Calculated properties

Task: estimate the RPBE//r2SCAN+rVV10 result for the reaction Hf(acac)3* + F* → Hf vacancy + HfF(acac)3(g) at a top Hf atom (originally bonded to 6 F; already out on the surface, 6.3 Å from its lattice site) on fluorinated m-HfO$_2$($\bar{1}$11), F areal density 18.3 × 10¹⁴ cm⁻² (with surface reconstruction, 1.31 nm² surface cell) (remark: not checked against measurements; crowded by its periodic images; the surface has many rebuilt forms, and lower ones may exist; the surface is metastable, as it has a lower form).
Answer: desorption energy (E$_{des}$) of the etch product 0.17 eV